r2SCAN ΔSCF run on non-crystalline In–Ga–Zn oxide with [In]:[Ga]:[Zn] = 2:3:1, O atom (neighbours Ga at 1.81 Å (which has 4 O), Ga at 1.85 Å (3 O), In at 2.24 Å (6 O); 3.26 Å from the defect) at an O vacancy (charge 0; the missing O was bonded to 1 In and 2 Ga; nearest metals Ga at 1.7 Å, Ga at 1.8 Å, In at 2.6 Å, In at 3.2 Å and Zn at 3.5 Å) (remark: not checked against measurements; a learned potential made the glass) finished: core-level O 1s binding-energy shift (relative to its element's mean in the defect-free film) = -0.25 eV
r2SCAN ΔSCF run on amorphous gallium zinc oxide with an atomic Ga:Zn ratio of 1:5, O atom (neighbours Zn at 1.90 Å (which has 4 O), Zn at 1.94 Å (4 O), Zn at 1.95 Å (4 O), Zn at 1.99 Å (4 O)), quenched structure 7, no defects (remark: not checked against measurements; a learned potential made the glass) finished: core-level O 1s binding-energy shift (relative to its element's mean in the defect-free film) = -0.43 eV
r2SCAN ΔSCF on r2SCAN+rVV10 geometries run on α-quartz SiO2(0001) with 9.7 geminal silanols per nm², O atom (in a molecule with no bond to the surface; bonded to H and C; accepting an H bond from O, donating an H bond to O) of intact adsorbed iPrOH, coverage 0.70 per nm² (remark: not checked against measurements) finished: core-level O 1s binding-energy shift (relative to O bonded to H and C in gaseous iPrOH) = -0.28 eV, initial-state part of the O 1s shift (relative to O bonded to H and C in gaseous iPrOH) = 0.89 eV, final-state (screening) part of the O 1s shift (relative to O bonded to H and C in gaseous iPrOH) = -1.17 eV
HSE06 ΔSCF on r2SCAN+rVV10 geometries run on HfO2(001) (monoclinic, hydroxylated, bridging OH at 7.6 nm⁻²), O atom (bonded to N, and to Hf of the surface) of intact adsorbed N2O, 0.95 nm⁻² coverage (remark: not checked against measurements; less sure, as electrons probably drifted into a level that the hole pulls down) finished: core-level O 1s binding-energy shift (relative to O bonded to N in gaseous N2O) = -0.76 eV
HSE06 ΔSCF run on a-HfO2/a-InGaZnO4 stack, O atom (bonded to 1 Ga at 1.84 Å and 2 In at 2.11 to 2.26 Å; 1.5 Å from the defect's centre; 5.0 Å into the amorphous InGaZnO4 from the interface) at interstitial H (charge +1; 4.0 Å into the amorphous InGaZnO4 from the interface) in a stack (remark: atoms' shifts narrowly missed their lab check; one small model of the interface) finished: core-level O 1s binding-energy shift (relative to the same atom without the defect) = 0.60 eV
r2SCAN ΔSCF run on non-crystalline In–Ga–Zn oxide with [In]:[Ga]:[Zn] = 5:1:6, O atom (neighbours Ga at 1.86 Å (which has 4 O), In at 2.13 Å (4 O), In at 2.19 Å (5 O); 1.49 Å from the defect) at an O vacancy (charge +2; the missing O was bonded to 2 In and 1 Ga; nearest metals Ga at 1.8 Å, In at 2.4 Å, In at 2.6 Å, Zn at 3.2 Å and In at 3.5 Å) (remark: not checked against measurements; a learned potential made the glass; without the cell's charged background, about 0.2 eV higher per unit of positive charge) finished: core-level O 1s binding-energy shift (relative to its element's mean in the defect-free film) = 0.58 eV
PBEsol ΔSCF on HSE06 geometries run on a-Al2O3/a-SiO2 stack, O atom (bonded to 1 H at 0.96 Å, 1 Si at 1.71 Å and 1 Al at 1.83 Å; bonded to the added H; 0.4 Å into the amorphous Al2O3 from the interface) at an O vacancy with added 2 H (charge +2; 0.4 Å into the amorphous Al2O3 from the interface) in a stack (remark: atoms' shifts narrowly missed their lab check; one small model of the interface; includes a wider rearrangement of the stack) finished: core-level O 1s binding-energy shift (relative to the mean line inside the amorphous Al2O3 without the defect) = 3.12 eV, initial-state part of the O 1s shift (relative to the mean line inside the amorphous Al2O3 without the defect) = 2.48 eV, final-state (screening) part of the O 1s shift (relative to the mean line inside the amorphous Al2O3 without the defect) = 0.64 eV
HSE06 ΔSCF run on amorphous HfO2 on amorphous Al2O3, O atom (bonded to 4 Al at 1.81 to 2.11 Å; 3.9 Å into the amorphous Al2O3 from the interface) in a stack (remark: atoms' shifts narrowly missed their lab check; one small model of the interface) finished: core-level O 1s binding-energy shift (relative to the mean line inside the amorphous Al2O3) = 0.61 eV
r2SCAN ΔSCF run on amorphous indium gallium oxide with an atomic In:Ga ratio of 1:5, O atom (neighbours Ga at 1.88 Å (which has 4 O), Ga at 1.92 Å (4 O), In at 2.25 Å (5 O); H at 2.25 Å; 2.25 Å from the defect) at interstitial H (charge -1; as H on metal; nearest metals Ga at 1.7 Å, In at 1.8 Å, Ga at 2.3 Å, In at 2.8 Å and Ga at 3.6 Å) (remark: not checked against measurements; a learned potential made the glass; usually not the lowest form at this charge; without the cell's charged background, about 0.2 eV higher per unit of positive charge) finished: core-level O 1s binding-energy shift (relative to its element's mean in the defect-free film) = -0.40 eV
HSE06 ΔSCF on r2SCAN geometries run on amorphous indium zinc oxide with an atomic In:Zn ratio of 1:5, O atom (neighbours Zn at 1.95 Å (which has 4 O), Zn at 1.96 Å (4 O), Zn at 2.17 Å (5 O), In at 2.18 Å (6 O); 3.18 Å from the defect) at an O vacancy holding one H (charge +1; as H on metal; the missing O was bonded to 4 Zn; nearest metals Zn at 1.9 Å, Zn at 2.0 Å, Zn at 2.1 Å, Zn at 3.1 Å and Zn at 3.1 Å) (remark: not checked against measurements; a learned potential made the glass; without the cell's charged background, about 0.2 eV higher per unit of positive charge) finished: core-level O 1s binding-energy shift (relative to its element's mean in the defect-free film) = -0.64 eV
HSE06 ΔSCF run on Al2O3/4H-SiC(0001), O atom (bonded to 2 Al at 1.74 to 1.79 Å with an angle of 116°; 3.2 Å from the defect's centre; 3.1 Å into the amorphous Al2O3 from the interface at the Si face (0001) of 4H-SiC) at an O vacancy (charge 0; 2.9 Å into the amorphous Al2O3 from the interface at the Si face (0001) of 4H-SiC) in a stack (remark: atoms' shifts narrowly missed their lab check; one small model of the interface) finished: core-level O 1s binding-energy shift (relative to the same atom without the defect) = -0.06 eV
r2SCAN ΔSCF on HSE06 geometries run on a-HfO2/a-InGa3Zn2O8 stack, O atom (bonded to 1 H at 1.00 Å, 1 Ga at 1.88 Å and 1 In at 2.12 Å; bonded to the added H; 2.5 Å into the amorphous InGa3Zn2O8 from the interface) at a Ga vacancy with added 2 H (charge -1; 2.9 Å into the amorphous InGa3Zn2O8 from the interface) in a stack (remark: atoms' shifts narrowly missed their lab check; one small model of the interface; includes a wider rearrangement of the stack) finished: core-level O 1s binding-energy shift (relative to the mean line inside the amorphous InGa3Zn2O8 without the defect) = 0.82 eV
HSE06 ΔSCF on r2SCAN+rVV10 geometries run on dimerized Ge(100) (2×1) with a monolayer of H, one on each dimer atom, O atom (in HO3; bonded to O, and to Ge of the surface) of reacted O3 (turned into HO3 (with H from the slab, on Ge)), 0.78 nm⁻² coverage (remark: not checked against measurements; other products may be lower; less sure, as electrons probably drifted into a level that the hole pulls down) finished: core-level O 1s binding-energy shift (relative to O bonded to O in gaseous O3) = -5.20 eV
HSE06 ΔSCF on r2SCAN geometries run on amorphous indium gallium oxide with an atomic In:Ga ratio of 3:1, random atom, undefected (remark: not checked against measurements; a learned potential made the glass) finished: core-level O 1s binding-energy shift (relative to its element's mean in the defect-free film, mean over 64 sites) = 0.11 eV, core-level O 1s binding-energy shift (relative to its element's mean in the defect-free film, lowest of 64 sites) = -0.75 eV, core-level O 1s binding-energy shift (relative to its element's mean in the defect-free film, highest of 64 sites) = 1.01 eV, scatter (1σ) of the core-level O 1s binding-energy shift (over 64 sites) = 0.38 eV, core-level O 1s binding-energy shift (relative to its element's mean in the defect-free film, mean over the 12 sites where it's bonded to 2 In and 1 Ga) = 0.16 eV, core-level O 1s binding-energy shift (relative to its element's mean in the defect-free film, mean over the 6 sites where it's bonded to 2 In and 2 Ga) = 0.33 eV
PBEsol ΔSCF on r2SCAN geometries run on bixbyite In2O3 (Ia-3), Sn on In's site next to Zn on In's site, charge 0, on the In site with 6 O at 2.13 to 2.23 Å and the In site with 6 O at 2.18 Å, atom: O with 1 Sn at 2.05 Å, 2 In at 2.13 to 2.21 Å and 1 Zn at 2.41 Å, 2.1 Å from the defect (remark: such values missed their lab check) finished: core-level O 1s binding-energy shift (relative to the perfect crystal) = -0.06 eV
HSE06 ΔSCF run on SiO2 on 4H-SiC(11-20), O atom (bonded to 3 Si at 1.76 to 1.86 Å; 3.6 Å from the defect's centre; 3.5 Å into the amorphous SiO2 from the interface) at an O vacancy (charge +2; 2.0 Å into the amorphous SiO2 from the interface) in a stack (remark: atoms' shifts narrowly missed their lab check; one small model of the interface; atoms move off their sites) finished: core-level O 1s binding-energy shift (relative to the same atom without the defect) = 2.97 eV
HSE06 ΔSCF run on (110) silicon with HfO2 over an interlayer of SiO2, O atom (bonded to 2 Si at 1.67 to 1.71 Å with an angle of 121°; 2.6 Å from the defect's centre; 0.9 Å into the amorphous SiO2 from the Si/SiO2 interface at the channel's upper face) at an O vacancy (charge 0; 2.2 Å into the amorphous SiO2 from the SiO2/HfO2 interface nearest the channel's upper face) in a stack (remark: atoms' shifts narrowly missed their lab check; one small model of the interface) finished: core-level O 1s binding-energy shift (relative to the same atom without the defect) = -0.64 eV
PBEsol ΔSCF on HSE06 geometries run on amorphous Al2O3 on amorphous In3GaZn2O8, O atom (bonded to 3 Al at 1.79 to 1.92 Å; 2.7 Å from the defect's centre; 5.4 Å into the amorphous Al2O3 from the other interface) at an O vacancy with added F (charge +1; 5.1 Å into the amorphous Al2O3 from the interface) in a stack (remark: atoms' shifts narrowly missed their lab check; one small model of the interface) finished: core-level O 1s binding-energy shift (relative to the mean line inside the amorphous Al2O3 without the defect) = 0.79 eV, initial-state part of the O 1s shift (relative to the mean line inside the amorphous Al2O3 without the defect) = 0.83 eV, final-state (screening) part of the O 1s shift (relative to the mean line inside the amorphous Al2O3 without the defect) = -0.04 eV
LAK ΔSCF on r2SCAN geometries run on amorphous gallium zinc oxide with an atomic Ga:Zn ratio of 2:1, random atom, undefected (remark: not checked against measurements; a learned potential made the glass) finished: core-level O 1s binding-energy shift (relative to its element's mean in the defect-free film, mean over the 4 sites where it's bonded to 1 Ga and 3 Zn) = 0.01 eV, core-level Zn 2p binding-energy shift (relative to its element's mean in the defect-free film, mean over 16 sites) = -0.06 eV, core-level Zn 2p binding-energy shift (relative to its element's mean in the defect-free film, lowest of 16 sites) = -0.33 eV, core-level Zn 2p binding-energy shift (relative to its element's mean in the defect-free film, highest of 16 sites) = 0.47 eV, scatter (1σ) of the core-level Zn 2p binding-energy shift (over 16 sites) = 0.21 eV
r2SCAN ΔSCF on HSE06 geometries run on amorphous HfO2 on amorphous In2O3, O atom (bonded to 2 In at 2.06 to 2.32 Å and 1 Hf at 2.21 Å; 2.3 Å from the defect's centre; 1.2 Å into the amorphous In2O3 from the interface) at an O vacancy with 2 N in place of 2 O beside it (charge +2; 0.6 Å into the amorphous In2O3 from the interface) in a stack (remark: atoms' shifts narrowly missed their lab check; one small model of the interface; includes a wider rearrangement of the stack) finished: core-level O 1s binding-energy shift (relative to the same atom without the defect) = -0.08 eV
HSE06 ΔSCF on r2SCAN+rVV10 geometries run on clean GaAs(110) slab, O atom (bonded to H and O) of intact adsorbed H2O2, 0.74 nm⁻² coverage (remark: not checked against measurements; at best metastable, as a reacted form is lower; less sure, as electrons probably drifted into a level that the hole pulls down) finished: core-level O 1s binding-energy shift (relative to O bonded to H and O in gaseous H2O2) = -2.81 eV
r2SCAN ΔSCF run on amorphous-phase InGaZnO4, hydroxyl's O at interstitial H (charge +1) (remark: a learned potential made the glass; without the cell's charged background, about 0.2 eV higher per unit of positive charge; some sites aren't minima in HSE06; some sites include a lasting rearrangement of the glass) finished: core-level O 1s binding-energy shift (relative to its element's mean in the defect-free film, mean over the 7 sites where it's bonded to 2 In and 1 Ga) = 1.63 eV, core-level O 1s binding-energy shift (relative to its element's mean in the defect-free film, mean over the 9 sites where it's bonded to 1 In and 1 Ga) = 1.16 eV
HSE06 ΔSCF run on amorphous HfO2 on amorphous In3GaZn2O8, O atom (bonded to 1 H at 0.97 Å, 2 Hf at 2.16 to 2.27 Å and 1 Zn at 2.19 Å; bonded to the added H; 1.0 Å into the amorphous HfO2 from the interface) at an O vacancy with added 2 H (charge +4; 0.7 Å into the amorphous HfO2 from the interface) in a stack (remark: atoms' shifts narrowly missed their lab check; one small model of the interface; includes a wider rearrangement of the stack; the passivant doesn't stay bonded at the defect) finished: core-level O 1s binding-energy shift (relative to the mean line inside the amorphous HfO2 without the defect) = 2.19 eV
HSE06 ΔSCF on r2SCAN+rVV10 geometries run on bare zinc-blende ZnS(110), O atom (bonded to C, and to Zn of the surface; accepting an H bond from O) of intact adsorbed acetylacetone (enol), 0.82 nm⁻² coverage (remark: not checked against measurements; less sure, as electrons probably drifted into a level that the hole pulls down) finished: core-level O 1s binding-energy shift (relative to O bonded to C in gaseous Hacac) = 0.52 eV